Calculations on the reaction OH* + H2 → H* + H2O on TiN(111), with a full layer of O in the places of the next N, and H on one O in three (0.93 nm² cell) with r2SCAN+rVV10 yield a length of the new Ti-H bond in the product of 2.01 Å.